[PBEsol on HSE06 geometries] HfO2 in Pca2_1, C_O, charge -1, spin 1/2, on the O site with 4 Hf at a mean 2.18 Å, about C1 symmetry, nucleus: Hf with 6 O at 2.09 to 2.31 Å and 1 C at 2.21 Å, 2.21 Å from the atom with the most spin (remark: the electron may be partly the host's own; the isotropic part lacks core polarization): isotropic hyperfine coupling constant of ¹⁷⁷Hf = 63.6 MHz, ¹⁷⁷Hf anisotropic hyperfine parameter b (A∥ = a + 2b) = 10.8 MHz